1. NaTlSe2O8 [C2/m, monoclinic]: DFT (r2SCAN) mean electron effective mass 0.59 m_e
2. Cs5S2F [C2/c, monoclinic]: r2SCAN+rVV10 electrons per atom (filled shells, Cs 5p) 5.9, band centre from the valence band top (filled shells, Cs 5p) -8.38 eV, electrons per atom (filled shells, S 3p) 5.4, band centre from the valence band top (filled shells, S 3p) -0.31 eV, electrons per atom (filled shells, F 2p) 5.9, band centre from the valence band top (filled shells, F 2p) -3.54 eV